Calculations on the (001) surface of SrCa2SnTe4 (P2/m) (ending in half a plane of SrSn over 2 Te) with r2SCAN+rVV10 yield a calculated forbidden gap width at the crystal surface of 1.73 eV.
With r2SCAN+rVV10, we obtain for a (010)-oriented HgSnSe surface (Cmme) (terminated by half a plane of Hg, with SnSe beneath) a surface energy of 0.39 J m-2.
With r2SCAN meta-GGA, we obtain for the (101) surface of TiSn2O6 (P42/mnm) (ending in O over SnO, from the bulk band edges) a conduction band minimum below the vacuum level of 5.11 eV.
With HSE06 hybrid DFT, we obtain for Sm on Sr's site in Sr5Ge2N6 (C2/c) (site 8f at 0.16 0.41 0.72) (remark: 4f levels left out) an E(0/+) - E<sub>VBM</sub> of 2.51 eV and an E<sub>CBM</sub> - E(0/+) of 0.00 eV.
With r2SCAN with HSE06 band edges, we obtain for the point defect P<sub>Ge</sub> in Rb<sub>3</sub>AuGe<sub>4</sub> (Pmmn) (Wyckoff position 4f (0.55, 0.25, 0.56)) (remark: further charges may be stable) a no. of unpaired electrons for defect charge +1 of 0.00 and a no. of unpaired electrons for defect charge 0 of 1.
Calculations on a (311)-oriented half-Heusler TaCoSn surface (Co-terminated, with Ta beneath, from the bulk band edges) with HSE06 hybrid DFT yield an IP of 4.57 eV.
With r2SCAN+rVV10 with HSE06 band edges, we obtain for the point defect Sc<sub>In</sub> in ScInSe<sub>2</sub> (R3m) (remark: further charges may be stable) a no. of unpaired electrons for defect charge +1 of 1 and a no. of unpaired electrons for defect charge 0 of 0.00.
Calculations on the point defect Al<sub>Hf</sub> in cotunnite hafnium(IV) oxide (Pnma) with r2SCAN with HSE06 band edges yield an E(-/+) - E<sub>VBM</sub> of 1.44 eV and an E<sub>CBM</sub> - E(-/+) of 3.54 eV.
With HSE06 hybrid DFT, we obtain for the point defect Si<sub>Ga</sub> in Ag<sub>2</sub>InGaO<sub>4</sub> (P-3m1) an E(0/+) - E<sub>VBM</sub> of 1.70 eV and an E<sub>CBM</sub> - E(0/+) of 0.05 eV.
With r2SCAN+rVV10 with HSE06 band edges, we obtain for S vacancy in Rb2AgNbS4 (Fddd) (remark: further charges may be stable) an E(0/+) - E<sub>VBM</sub> of 1.06 eV and an E<sub>CBM</sub> - E(0/+) of 2.07 eV.
With HSE06 hybrid DFT, we obtain for a (001)-oriented LaTa<sub>3</sub>O<sub>9</sub> surface (C2/m) (La<sub>2</sub>O<sub>3</sub>-terminated, with 6 O beneath, from the bulk band edges) an IP of 5.36 eV.
With r2SCAN meta-GGA, we obtain for the (100) face of LaRhIrGe2 (P4/nmm, #129) (LaRhIrGe2 termination above LaRhIrGe2) an out-of-plane displacement of outer rhodium atoms (positive away from the slab centre) of -0.39 angstrom, an out-of-plane displacement of outer iridium atoms (positive away from the slab centre) of 0.09 angstrom and an out-of-plane displacement of outer lanthanum atoms (positive away from the slab centre) of -0.22 angstrom.